MACE-MPA-0 (machine-learned potential) predicts that zinc-blende SiGe in F-43m has a volume of 21.7 Å³ per atom.